Sr2Bi2O2Se3 (space group C2/m), (010) surface, 6.1 Å film
functional: DFT (r2SCAN)
E_surf: 0.9 J/m²

trirutile MgBi2O6, (001) surface, slab thickness = 14.7 Å
functional: LAK
remark: doubtful: it includes the strain energy of another functional's geometry
E_surf: 1.7 J/m²

Cu2Ge3O8 (space group C2/m, No. 12), (100) surface, slab thickness = 14.4 Å
functional: DFT (r2SCAN)
remark: not the ground state
E_surf: 0.6 J/m²

Ti4CuGa5 (space group P4/m, No. 83), (110) surface, slab thickness = 13.1 Å
functional: hybrid DFT (HSE06)
remark: doubtful: it includes the strain energy of another functional's geometry
E_surf: 2.2 J/m²